Computed values

When HfMn2 [P63/mmc] is calculated with LDA, the density of states within about 0.4 eV of the Fermi energy is 1.272 states/eV per atom.